Computed values

B on Si's site next to interstitial F in 4H-SiC [P63mc] (4H polytype, charge -1, spin 1/2, on the quasi-cubic site of Si, about C1 symmetry, nucleus: C with 3 Si at 1.80 to 1.83 Å and 1 F at 1.90 Å, with the most spin) was studied in r²SCAN on HSE06 geometries (remark: this charge is never the stable one; in a test radical the isotropic part was over 25% off the all-electron value), where its ¹³C isotropic hyperfine parameter a_iso equals 120 MHz and its b(¹³C) (where A∥ = a + 2b) equals 59.8 MHz.
Within HSE06-D3(BJ)//r²SCAN+rVV10, the etch step (*O)3Si(OCH3) + HF(g) → (*O)2SiF(OCH3) + *OH (HF breaking the Si-O back bond) on α-cristobalite SiO2(101) with 4.9 single silanols per nm² (1.63 nm² cell) (remark: the product has a lower form) is found to have a calculated thin-slab energy gap with the products still on the surface, taking surface states into account of 7.65 eV.